Calculated properties

formula, system, method, remark, net number of Rh atoms deposited per unit area per cycle at 300 °C [atoms/nm²], net number of Rh atoms deposited per unit area per cycle at 400 °C [atoms/nm²]
Rh thermal ALD process [RhCl(CO)2]2/SiH4 on Rh(211), "doses: 10 Pa for 2 s then 100 Pa for 10 s, with 5 s purges", a mean-field microkinetic model on rev-vdW-DF2 (worse than guessing on published processes), "this model missed its lab check; every site acts as a step edge in the model; the model has no sink for the precursor's carbon, so any that stays limits growth; some by-products' volatility is assumed; saturation is unsure, as dense layers rebuild the surface; by-products leave only because the model's crowding weakens their binding; unlimited, CVD-like growth from an endless supply of gas", 170, 3200